First-principles data

| Crystal | Symmetry | Case | Theory | Result | measured |
|---|---|---|---|---|---|
| C6CoW5 | P-62m, no. 189 | - | DFT (r2SCAN) | average volume per atom 10.2 Å³ per atom | - |
| CsCl-type BrRb | Pm-3m, no. 221 | - | r2SCAN+rVV10 | G 12 GPa; Young's modulus 30 GPa | BrRb (Fm-3m): shear modulus = 6.5 GPa (polycrystal, 298 K), Young's modulus = 17 GPa (polycrystal, 298 K) |
| Ba2Al5Si3 | P4mm | no spin | DFT (r2SCAN) | average volume per atom 22.7 Å³ per atom | - |
| AlH6Li3 | Pnn2, no. 34 | - | hybrid DFT (HSE06) | calculated min. direct gap 5.13 eV | - |
| LiLuF4 | I41/a | - | DFT (r2SCAN) | average volume per atom 11.4 Å³ per atom | - |
| B2Be2Co | Immm, no. 71 | - | DFT (r2SCAN) | density 4.42 g/cm³; cohesive energy E_c 4.95 eV per atom; electronic DOS g(E_F) 0.23 per eV per atom | - |
| Li2N3Na | P2/m, no. 10 | - | DFT (r2SCAN) | density 2.28 g/cm³; cohesive energy E_c 3.37 eV per atom; electronic DOS g(E_F) 0.19 per eV per atom | - |
| BeSc4Si5 | P4/m, no. 83 | - | DFT (r2SCAN) | average volume per atom 16.4 Å³ per atom | - |